Computed values

Within r2SCAN + harmonic transition-state theory, an unsaturated bond on a Ge atom bonded to three other Ge atoms, close to the interface of HfO₂ on Ge(001) (0.7 Å into the Ge from interface 2, the lower (001) face of Ge against HfO2, total charge +1, reaction: Ge-H → bare Ge + H in a nearby bond) (remark: one path at one site in one model; an end point may not be fully relaxed; a carrier stays in the bands, so the reacting atoms have another charge; only H's modes are counted; no tunnelling; not checked against measurements) is found to have a KIE (kH/kD) of the forward reaction at 125 °C of 1.8 and a KIE (kH/kD) of the forward reaction at 400 °C of 1.6.